Compound & Case & Functional & Remark & TS energy shift, covered minus clean surface, gas-referenced [eV] \\
\hline
reaction SiH3N(CH3)2* → SiH2N(CH3)2* + H* on Si-terminated tetragonal MoSi2(112) precovered with 3.6 (Cp) per nm² & surface cell area 1.65 nm² & r2SCAN+rVV10//rev-vdW-DF2 & the same calculation in rev-vdW-DF2 missed its lab check on clean surfaces' barriers; the layer rearranges into a higher form than its reference, and a lower one may exist; the search may have missed a lower arrangement of the layer; it binds differently on the clean surface; the clean surface's cell may differ in width & 1.56 \\
SiH$_{2}$I$_{2}$* → SiHI$_{2}$* + H* on CoSi$_{2}$(111), Si-terminated, 3.6 CO nm⁻² precoverage & surface cell area 1.12 nm² & RPBE//rev-vdW-DF2 & the clean surface's value is doubtful & 0.56 \\
reaction N2H4* → 2 NH2* on Ru(10-15) precovered with 0.6 cymene per nm² & 1.69 nm² cell, cymene: p-cymene & optB88-vdW//rev-vdW-DF2 & the same calculation in rev-vdW-DF2 missed its lab check on clean surfaces' barriers; the search may have missed a lower arrangement of the layer; the clean surface's cell may differ in width & 0.27 \\
reaction MoF$_{5}$* → MoF$_{4}$* + F* on Si-terminated Mo$_{3}$Si(110) precovered with 14.8 F per nm² & surface cell area 1.35 nm² & rev-vdW-DF2 & this method missed its lab check on clean surfaces' barriers; the layer has a lower arrangement that the search missed; the surface itself rearranges; the layer rearranges into a higher form than its reference, and a lower one may exist; may include a further rebuilding of the surface; only an estimate, as no saddle converged; it binds differently on the clean surface & 3.58 \\